{"formula": "Mg3Cd3S2Te4", "sg": "P1", "case": "Sb substituting for Te (site 3 of 4), 1 in 12", "xc": "HSE06", "remark": "doubtful: it includes the strain energy of another functional's geometry", "substitution energy [eV]": 2.26}
{"formula": "Heusler FeCo₂Si", "case": "Ni at the Si position, on 1 of 8 sublattice sites", "xc": "vdW-DF2", "substitution energy [eV]": -0.06}
{"formula": "AlCoTi₂", "sg": "Cm, monoclinic", "case": "Ta at the Ti position (3-fold site), on 1 of 18 sublattice sites", "xc": "PBEsol", "substitution energy [eV]": 0.29}
{"formula": "ordered CdS₀.₅Se₀.₅", "sg": "P4̄m2, tetragonal", "case": "P at the Se position, on 1 of 8 sublattice sites", "xc": "PBEsol", "substitution energy [eV]": 1.98}
{"formula": "Ga₂Pd₃Ba", "sg": "P6/mmm, hexagonal", "case": "Cd at the Ga position, on 1 of 12 sublattice sites", "xc": "r2SCAN", "substitution energy [eV]": 0.64}
{"formula": "Hf4Zr2C5", "sg": "R-3m", "case": "Sc substituting for Hf (site 1 of 2), 1 in 12", "xc": "PET-OMAD-S (machine-learned potential)", "substitution energy [eV]": 0.12}
{"formula": "Ruddlesden-Popper ZrBa₂O₄", "case": "Pd at the Zr position, on 1 of 5 sublattice sites", "xc": "PBEsol", "substitution energy [eV]": 8.59}
{"formula": "Co₈Mn₃Si₅", "sg": "Pm3̄m, cubic", "case": "Ni at the Mn position, on 1 of 6 sublattice sites", "xc": "r2SCAN", "substitution energy [eV]": 0.88}
{"formula": "Cr₈WNb₃", "sg": "P3m1, trigonal", "case": "vanadium at the Nb position (next to 12 Cr, 3 Nb and 1 W), on 1 of 9 sublattice sites", "xc": "r2SCAN+rVV10", "remark": "doubtful: it includes the strain energy of another functional's geometry", "substitution energy [eV]": 0.28}
{"formula": "Nb₂TaCN₂", "sg": "P6̄m2, hexagonal", "case": "Cl at the N position (next to 3 Nb and 3 Ta), on 1 of 16 sublattice sites", "xc": "PBEsol", "remark": "doubtful: two programs disagree under PBEsol", "substitution energy [eV]": 5.44}
{"formula": "cubic AlPt₃", "case": "Mo at the Al position, on 1 of 8 sublattice sites", "xc": "r2SCAN", "remark": "doubtful", "substitution energy [eV]": 1.56}
{"formula": "Zn₄Pd₄La₃", "sg": "C2/m, monoclinic", "case": "Pt at the Pd position (next to 3 La and 6 Zn), on 1 of 12 sublattice sites", "xc": "HSE06", "remark": "doubtful: it includes the strain energy of another functional's geometry", "substitution energy [eV]": -0.44}